Calculated properties

Within r²SCAN, rhombohedral Eu$_3$SbO$_6$ [No. 148] is found to have an E$_f$ of -2.8 eV atom⁻¹. triclinic VW$_3$(PO$_4$)$_6$ [No. 1] was studied in HSE06, where its calculated E$_g$^dir equals 1.58 eV.